First-principles data

r2SCAN predicts that Fe at an interstitial site in monoclinic ZrO$_2$ (space group P2$_1$/c) (net charge: +3, number of unpaired electrons: 3) has a separation between the iron atom and each of its 2 nearest oxygen atoms of 1.81 Å, a Fe–O bond-stretching stiffness for each of the 2 O atoms closest to Fe of 13.4 eV/Å², a distance from Fe to each of its 3rd to 4th closest O neighbors of 1.85 Å, a radial force constant per pair for the 3rd to 4th shortest Fe–O distances of 11.6 eV/Å², a separation between the iron atom and each of its 2 nearest zirconium atoms of 2.59 Å and a Fe–Zr bond-stretching stiffness for each of the 2 Zr atoms closest to Fe of 8.0 eV/Å².